rev-vdW-DF2 predicts that a substitutional Ir impurity at a lattice site 2.2 Å beneath the (111) surface of Rh has a vertical position of Ir above the clean surface's outermost atoms of -2.14 angstrom, an off-center displacement of Ir of 0.01 angstrom, a d_min(Ir–Rh) of 2.65 angstrom, a Bader charge of the iridium atom of -0.06 e and a max. host atom displacement of 0.01 angstrom.